amorphous HfO₂ with a surface F density of 6.7 nm⁻², reaction [C6H6N]H* + Ru(EtCp)2 → [C6H6N]Ru(EtCp)* + EtCpH (Ru(EtCp)2 = bis(ethylcyclopentadienyl)ruthenium) at a full inhibitor layer of aniline (bound by aniline → aniline*; 3.3 per nm²), less one molecule per cell,, 1.19 nm² periodic slab, gas held at 10 Pa
functional: transition-state theory on ωB97M-V//r2SCAN+rVV10
remark: not checked against measurements; one patch of a glass that a learned potential made; other bonds change too; the slab has a lower form; with estimated vibrations
Arrhenius activation energy for desorption of the gaseous product at 250 °C: 0.85 eV
common logarithm of k_des in s⁻¹ for the volatile product at 250 °C: 10.1

TiN(100) (clean surface), reaction [C3H3N2]* + Ru(tmm)(CO)3 → [C3H3N2]Ru(tmm)(CO)2* + CO (Ru(tmm)(CO)3 = tricarbonyl(trimethylenemethane)ruthenium) at a full inhibitor layer of imidazole (bound by imidazole → C3H3N2* + ½ H2; 3.9 per nm²), 1.78 nm² periodic slab, gas held at 10 Pa
functional: transition-state theory on r2SCAN+rVV10
remark: not checked against measurements; a higher saddle may lie on the way; from a constrained structure, not a true saddle; its electronic state is in doubt; other bonds change too; the top may be a constrained point on the way into the layer; with estimated vibrations
log10(k_rev/s⁻¹) at 250 °C: 4.8
log10 of the probability of reaction per gas-surface collision at 250 °C: -15.8